We ran DFT-r2SCAN on AgCrTiS4 [No. 10] and found that its elastic constant C11 is 132 GPa, its elastic constant C12 is 40.9 GPa, its elastic constant C13 is 37.2 GPa, its elastic constant C22 is 142 GPa, its elastic constant C23 is 39.1 GPa and its elastic constant C33 is 81.4 GPa.